[BLYP] In2SeS, 2D form (remark: doubtful): electron affinity = 4.92 eV
[DFT (LDA)] CrGeTe3, 2D form, in the unit cell of CrSiTe3: electron affinity = 4.86 eV
[HSE06@PBE] SnSeS, sheet, +1.5% biaxial strain in its plane: electron affinity = 5.05 eV
[hybrid DFT (HSE06)] GeSnS2Se2, 2D form, ε_biax = -2.4% in plane: electron affinity = 5.15 eV
[HSE06@PBE] Sn3SeS5, sheet (remark: doubtful): electron affinity = 4.85 eV
[rSCAN] CdH2O2, 2D form: electron affinity = 1.84 eV
[WC] W2S3Se, sheet (remark: doubtful): electron affinity = 3.92 eV
[DFT (PBEsol)] HfPt3Se8, 2D form: electron affinity = 4.63 eV
[hybrid DFT (HSE06)] ZrSn3S8, sheet, -1.2% biaxial strain in its plane: electron affinity = 5.58 eV
[DFT (r2SCAN)] AlBN2, 2D form: electron affinity = 1.63 eV
[hybrid DFT (HSE06)] SnSb2Te4, 2D form, ε_biax = +1.6% in plane: electron affinity = 4.53 eV
[DFT (r2SCAN)] H4MgCdO4, sheet, +4% biaxial strain in its plane: electron affinity = 1.39 eV